First-principles data

## dissociation of adsorbed IrCl3 into adsorbed IrCl2 and adsorbed Cl on the Si-terminated (011) surface of IrSi (b < a < c setting) precovered with 8.3 I per nm², 1.57 nm² cell
harmonic transition-state theory on r²SCAN+rVV10//rev-vdW-DF2 results
remark: the same calculation in rev-vdW-DF2 missed its lab check on clean surfaces' barriers; the layer rearranges into a higher form than its reference, and a lower one may exist; it may split as it lands; only an estimate, as no saddle converged; may be too fast, as any rise to the separated fragments isn't counted
log10 of the forward rate constant in s⁻¹ (200 °C): 9.4
log10 of the forward rate constant in s⁻¹ (300 °C): 10.0
log10 of the forward rate constant in s⁻¹ (400 °C): 10.4

## reaction Ir(MeCp)(cod)* → Ir(MeCp)* + cod* on Ir(111) precovered with 1.2 (MeCp) per nm², 1.61 nm² cell, cod: 1,5-cyclooctadiene
harmonic transition-state theory on optB88-vdW//rev-vdW-DF2 results
remark: the same calculation in rev-vdW-DF2 missed its lab check on clean surfaces' barriers; a lower path, on which other bonds change too, may exist; DFT didn't follow the whole path; may be too fast, as any rise to the separated fragments isn't counted
log10 of the forward rate constant in s⁻¹ (200 °C): -8.6
log10 of the forward rate constant in s⁻¹ (300 °C): -4.7
log10 of the forward rate constant in s⁻¹ (400 °C): -2.0
log10 of the reaction probability per collision from the gas (300 °C, if the layer doesn't block it): -10.2

## reaction Hf(N(CH3)2)3(NH2)* → Hf(N(CH3)2)3(NH)* + H* on Hf/N-terminated HfN(100)
harmonic transition-state theory on RPBE//rev-vdW-DF2 results
log10 of the forward rate constant in s⁻¹ (200 °C): 1.2
log10 of the forward rate constant in s⁻¹ (300 °C): 3.3
log10 of the forward rate constant in s⁻¹ (400 °C): 4.8
log10 of the backward rate constant in s⁻¹ (300 °C, per site at unit coverages): -5.3

## the reaction SiFI2* → SiFI* + I* on Si-terminated HfSi(210) (axes b < c < a)
harmonic transition-state theory on r²SCAN+rVV10//rev-vdW-DF2 results
remark: the same calculation in rev-vdW-DF2 missed its lab check on barriers
log10 of the forward rate constant in s⁻¹ (200 °C): 11.5
log10 of the forward rate constant in s⁻¹ (300 °C): 11.7
log10 of the forward rate constant in s⁻¹ (400 °C): 11.8
log10 of the backward rate constant in s⁻¹ (300 °C, per site at unit coverages): 11.5

## reaction Ti(CH3)2Cp2* → Ti(CH3)2(Cp)* + (Cp)* on Si/Ti-terminated C54-TiSi2(131) (axes a < b < c)
harmonic transition-state theory on r²SCAN+rVV10//rev-vdW-DF2 results
remark: the same calculation in rev-vdW-DF2 missed its lab check on barriers; only an estimate, as no saddle converged
log10 of the forward rate constant in s⁻¹ (200 °C): 2.8
log10 of the forward rate constant in s⁻¹ (300 °C): 5.0
log10 of the forward rate constant in s⁻¹ (400 °C): 6.6
log10 of the backward rate constant in s⁻¹ (300 °C, per site at unit coverages): -13.9
log10 of the reaction probability per collision from the gas (300 °C): 0.0

## reaction Ru(cymene)(tmm)* + O* → Ru(tmm)* + cyclo[C(CH(CH3)2)CH(O)CHC(CH3)CHCH]* on Ru(0001) precovered with 7.5 O per nm², 1.59 nm² cell, cymene: p-cymene, tmm: trimethylenemethane
harmonic transition-state theory on optB88-vdW//rev-vdW-DF2 results
remark: the same calculation in rev-vdW-DF2 missed its lab check on clean surfaces' barriers; only an estimate, as no saddle converged; may be too fast, as any rise to the separated fragments isn't counted
log10 of the forward rate constant in s⁻¹ (200 °C, per site at unit coverages): -13.6
log10 of the forward rate constant in s⁻¹ (300 °C, per site at unit coverages): -8.9
log10 of the forward rate constant in s⁻¹ (400 °C, per site at unit coverages): -5.7

## cleavage of Al(C2H5)Cl2* into Al(C2H5)Cl* + Cl* on a D0₂₃ ZrAl3(110) slab terminated by Al
harmonic transition-state theory on rev-vdW-DF2 results
remark: this method missed its lab check on barriers
log10 of the forward rate constant in s⁻¹ (200 °C): 11.6
log10 of the forward rate constant in s⁻¹ (300 °C): 11.8
log10 of the forward rate constant in s⁻¹ (400 °C): 12.0
log10 of the backward rate constant in s⁻¹ (300 °C, per site at unit coverages): 11.4
log10 of the reaction probability per collision from the gas (300 °C): 0.0

## reaction H2* → 2 H* on Si-terminated MnP-type RhSi(011) (axes b < a < c) precovered with 12.6 Si per nm², 1.58 nm² cell
harmonic transition-state theory on rev-vdW-DF2 results
remark: this method missed its lab check on clean surfaces' barriers; the search may have missed a lower arrangement of the layer
log10 of the forward rate constant in s⁻¹ (200 °C): 3.4
log10 of the forward rate constant in s⁻¹ (300 °C): 4.4
log10 of the forward rate constant in s⁻¹ (400 °C): 5.1
log10 of the backward rate constant in s⁻¹ (300 °C, per site at unit coverages): 2.8
log10 of the reaction probability per collision from the gas (300 °C): -6.5

## decomposition of adsorbed Ta(NH2)F5 to adsorbed Ta(NH2)F4 and adsorbed F on the nitrogen-terminated (10-11) face of ε-TaN
harmonic transition-state theory on r²SCAN+rVV10//rev-vdW-DF2 results
remark: the same calculation in rev-vdW-DF2 missed its lab check on barriers; a bond is so stretched that an adsorbate may be little more than its pieces
log10 of the forward rate constant in s⁻¹ (200 °C): 11.7
log10 of the forward rate constant in s⁻¹ (300 °C): 11.9
log10 of the forward rate constant in s⁻¹ (400 °C): 12.1

## surface reaction CHCC* → CCC* + H* over θ-CuAl2(101) (Al/Cu termination)
harmonic transition-state theory on optB88-vdW//rev-vdW-DF2 results
remark: the same calculation in rev-vdW-DF2 missed its lab check on barriers; the surface itself rearranges
log10 of the forward rate constant in s⁻¹ (200 °C): -3.2
log10 of the forward rate constant in s⁻¹ (300 °C): -0.4
log10 of the forward rate constant in s⁻¹ (400 °C): 1.6
log10 of the backward rate constant in s⁻¹ (300 °C, per site at unit coverages): 4.7

## the reaction SiH2Cl2* → SiH2Cl* + Cl* on Si-terminated CoSi2(111) precovered with 9.0 Cl per nm², 1.12 nm² cell
harmonic transition-state theory on rev-vdW-DF2 results
remark: this method missed its lab check on clean surfaces' barriers; the surface itself rearranges; the barrier may be too high, as the path starts above the reactants' lowest state; may include a further rebuilding of the surface
log10 of the forward rate constant in s⁻¹ (200 °C): -24.7
log10 of the forward rate constant in s⁻¹ (300 °C): -18.6
log10 of the forward rate constant in s⁻¹ (400 °C): -14.3

## reaction Al(CH3CH(CH2)CH3)I* → Al(CH3CH(CH2)CH3)* + I* on Al/Cu-terminated η2-CuAl(001) (axes b < c < a)
harmonic transition-state theory on optB88-vdW//rev-vdW-DF2 results
remark: the same calculation in rev-vdW-DF2 missed its lab check on barriers
log10 of the forward rate constant in s⁻¹ (200 °C): 10.1
log10 of the forward rate constant in s⁻¹ (300 °C): 10.5
log10 of the forward rate constant in s⁻¹ (400 °C): 10.8
log10 of the backward rate constant in s⁻¹ (300 °C, per site at unit coverages): 9.7

## reaction MoO2(acac)2* → MoO2(CH3C(O)CHC(CH2)O)(acac)* + H* on Mo(321) precovered with 5.4 CO per nm², 1.67 nm² cell, acac: acetylacetonate
harmonic transition-state theory on RPBE//rev-vdW-DF2 results
remark: the surface itself rearranges; the layer rearranges into a higher form than its reference, and a lower one may exist; may be too fast, as any rise to the separated fragments isn't counted
log10 of the forward rate constant in s⁻¹ (200 °C): 1.7
log10 of the forward rate constant in s⁻¹ (300 °C): 3.7
log10 of the forward rate constant in s⁻¹ (400 °C): 5.1
log10 of the reaction probability per collision from the gas (300 °C, if the layer doesn't block it): -8.2

## loss of one H atom from adsorbed CH2CCH2 to the Pt(111) surface, leaving CH2CCH* and H*
harmonic transition-state theory on rev-vdW-DF2 results
remark: this method missed its lab check on barriers
log10 of the forward rate constant in s⁻¹ (200 °C): 6.2
log10 of the forward rate constant in s⁻¹ (300 °C): 7.4
log10 of the forward rate constant in s⁻¹ (400 °C): 8.2
log10 of the backward rate constant in s⁻¹ (300 °C, per site at unit coverages): 6.2
log10 of the reaction probability per collision from the gas (300 °C): 0.0

## elementary step SiFN(CH3)2* → N(CH3)2* + SiF* over Mo/Si-terminated MoSi2(110) (tetragonal phase)
harmonic transition-state theory on rev-vdW-DF2 results
remark: this method missed its lab check on barriers
log10 of the forward rate constant in s⁻¹ (200 °C): 4.8
log10 of the forward rate constant in s⁻¹ (300 °C): 6.3
log10 of the forward rate constant in s⁻¹ (400 °C): 7.4
log10 of the backward rate constant in s⁻¹ (300 °C, per site at unit coverages): 7.8

## RhCl(PF3)2* dissociation into RhCl(PF3)* and PF3* on B-precovered Rh(211) (11.2 B/nm²), 1.78 nm² cell
harmonic transition-state theory on RPBE//rev-vdW-DF2 results
remark: the surface itself rearranges; a bond is so stretched that an adsorbate may be little more than its pieces; it may split as it lands; may be too fast, as any rise to the separated fragments isn't counted
log10 of the forward rate constant in s⁻¹ (200 °C): 11.2
log10 of the forward rate constant in s⁻¹ (300 °C): 11.4
log10 of the forward rate constant in s⁻¹ (400 °C): 11.5

## *Mo(NH3)P(PF3)4 → *Mo(NH3)P(PF3)3 + *PF3 on β-Mo2N(001) (Mo/N-terminated)
harmonic transition-state theory on RPBE//rev-vdW-DF2 results
log10 of the forward rate constant in s⁻¹ (200 °C): 6.1
log10 of the forward rate constant in s⁻¹ (300 °C): 7.5
log10 of the forward rate constant in s⁻¹ (400 °C): 8.5
log10 of the backward rate constant in s⁻¹ (300 °C, per site at unit coverages): 2.7

## the reaction Ni(tmeda)Cl2* + Si* → Ni(tmeda)Cl* + SiCl* on Ni/Si-terminated NiSi(010) (axes b < a < c), tmeda: tetramethylethylenediamine
harmonic transition-state theory on rev-vdW-DF2 results
remark: this method missed its lab check on barriers; a lower minimum lies just before the saddle; only an estimate, as no saddle converged; further bonds break past the saddle
log10 of the forward rate constant in s⁻¹ (200 °C, per site at unit coverages): 11.5
log10 of the forward rate constant in s⁻¹ (300 °C, per site at unit coverages): 11.8
log10 of the forward rate constant in s⁻¹ (400 °C, per site at unit coverages): 11.9

## the reaction (Cp)* → cyclo[CCHCHCHCH]* + H* on Co/Si-terminated CoSi(100) precovered with 15.4 Si per nm², 1.17 nm² cell
harmonic transition-state theory on optB88-vdW//rev-vdW-DF2 results
remark: the same calculation in rev-vdW-DF2 missed its lab check on clean surfaces' barriers; the surface itself rearranges; the layer rearranges into a higher form than its reference, and a lower one may exist
log10 of the forward rate constant in s⁻¹ (200 °C): -2.8
log10 of the forward rate constant in s⁻¹ (300 °C): 0.2
log10 of the forward rate constant in s⁻¹ (400 °C): 2.3
log10 of the backward rate constant in s⁻¹ (300 °C, per site at unit coverages): 1.1

## reaction Ni(acac)* → Ni* + acac* on Si-terminated NiSi2(111), acac: acetylacetonate
harmonic transition-state theory on rev-vdW-DF2 results
remark: this method missed its lab check on barriers
log10 of the forward rate constant in s⁻¹ (200 °C): 10.5
log10 of the forward rate constant in s⁻¹ (300 °C): 11.0
log10 of the forward rate constant in s⁻¹ (400 °C): 11.3
log10 of the backward rate constant in s⁻¹ (300 °C, per site at unit coverages): 11.2

## reaction SiHCl3* → SiHCl2* + Cl* on Ni-terminated δ-Ni2Si(100) (axes b < a < c) precovered with 5.7 Cl per nm², 1.05 nm² cell
harmonic transition-state theory on rev-vdW-DF2 results
remark: this method missed its lab check on clean surfaces' barriers; the barrier may be too high, as the path starts above the reactants' lowest state
log10 of the forward rate constant in s⁻¹ (200 °C): 3.6
log10 of the forward rate constant in s⁻¹ (300 °C): 5.1
log10 of the forward rate constant in s⁻¹ (400 °C): 6.1
log10 of the reaction probability per collision from the gas (300 °C, if the layer doesn't block it): -3.7

## the reaction Ni(cyclo[CCHCHCHCH])* → Ni* + cyclo[CCHCHCHCH]* on Al-terminated Ni2Al3(10-11)
harmonic transition-state theory on r²SCAN+rVV10//rev-vdW-DF2 results
remark: the same calculation in rev-vdW-DF2 missed its lab check on barriers; the saddle is mainly another motion than the bond's breaking
log10 of the forward rate constant in s⁻¹ (200 °C): -4.6
log10 of the forward rate constant in s⁻¹ (300 °C): -1.5
log10 of the forward rate constant in s⁻¹ (400 °C): 0.8
log10 of the backward rate constant in s⁻¹ (300 °C, per site at unit coverages): 5.2

## reaction Ru(Me-amd)2(CO)2* → Ru(Me-amd)2(CO)* + CO* on Al-terminated RuAl(100) precovered with 4.3 C2H5 per nm², 1.61 nm² cell, Me-amd: N,N'-dimethylacetamidinate
harmonic transition-state theory on RPBE//rev-vdW-DF2 results
remark: may be too fast, as any rise to the separated fragments isn't counted; the reactant is unbound in this method, so this means little
log10 of the forward rate constant in s⁻¹ (200 °C): -41.4
log10 of the forward rate constant in s⁻¹ (300 °C): -32.8
log10 of the forward rate constant in s⁻¹ (400 °C): -26.8

## reaction SiF* → F* + Si* on Si-terminated tetragonal WSi2(112) precovered with 12.1 O per nm², 1.24 nm² cell
harmonic transition-state theory on r²SCAN+rVV10//rev-vdW-DF2 results
remark: the same calculation in rev-vdW-DF2 missed its lab check on clean surfaces' barriers; the surface itself rearranges; the layer rearranges into a higher form than its reference, and a lower one may exist; an adsorbed state may be short-lived; may include a further rebuilding of the surface
log10 of the forward rate constant in s⁻¹ (200 °C): 6.1
log10 of the forward rate constant in s⁻¹ (300 °C): 7.2
log10 of the forward rate constant in s⁻¹ (400 °C): 8.0